Calculated properties

Compound  Space group  System  Method  Remark  ³⁵Cl nuclear quadrupole coupling constant e²qQ/h [MHz]  Local spin population from Voronoi analysis [electrons]
4H-SiC  -  complex of a Ti-on-Si substitution and a Cl-on-C substitution, 4H polytype, charge 0, spin 1/2, on the quasi-cubic site of C and the quasi-cubic site of Si, about Cs symmetry, nucleus: Cl with 2 Si at 2.22 to 2.24 Å and 1 Ti at 2.41 Å, part of the defect, 2.41 Å from the atom with the most spin  PBEsol on HSE06 geometries  the ground state is unsure  18.7  0.036
monoclinic ZrO2  P21/c  Cl on O's site next to Nb on Zr's site, charge -1, spin 1/2, on the O site with 3 Zr at a mean 2.09 Å, about C1 symmetry, nucleus: Cl with 1 Nb at 2.39 Å, 2 Zr at 2.45 to 2.61 Å and 3 O at 2.64 to 2.72 Å, part of the defect, 2.39 Å from the atom with the most spin  PBEsol on HSE06 geometries  -  12.1  0.028